Calculated properties

Ru on Zr's site in monoclinic ZrO2 [P21/c] (charge 0, spin 1, about C1 symmetry, nucleus: O with 1 Ru at 1.89 Å and 2 Zr at 2.11 to 2.21 Å, 1.89 Å from the atom with the most spin) was studied in r²SCAN on HSE06 geometries (remark: in a test radical the isotropic part was over 25% off the all-electron value), where its a_iso(¹⁷O) equals -11.8 MHz and its ¹⁷O dipolar hyperfine coupling T (A∥ = a_iso + 2T) equals 7.23 MHz.